the gas-phase dissociative ionization e⁻ + nBuOH → CH3CH2CH2CH2O + H⁺ + 2 e⁻, parent molecule: 1-butanol | CCSD(T)//ωB97X-D3(BJ) | thermodynamic energy threshold E_thr at 0 K 18.03 eV